compound & space group & system & theory & result \\
\hline
monoclinic Ta$_{2}$V$_{4}$AsP$_{5}$ & Cm & - & SevenNet-0 (machine-learned potential) & Debye temperature from elastic wave velocities 390.9 K \\
orthorhombic Ca$_{6}$HfSe$_{5}$S$_{3}$ & Fmm2 & - & DFT (LDA) & energy relative to the composition-weighted average of Ca$_{6}$HfS$_{8}$ and Ca$_{6}$HfSe$_{8}$ in their Fm$\bar{3}$m forms 9.582 meV atom⁻¹ \\
CdI2-type VI$_{2}$ & - & +3% strain applied along the [1$\bar{1}$00] axis & DD-RSH-CAM & calculated bandgap 4.9 eV \\
hexagonal close-packed Ti & - & +4.5% shear, axes [11$\bar{2}$0] and [1$\bar{1}$00] & PBEsol+DMFT & maximum PM-phase persistent d-shell moment 0.167 μB; maximum instantaneous local moment of a d shell 1.683 μB; ratio of the quasiparticle effective mass to the band mass 1.217 \\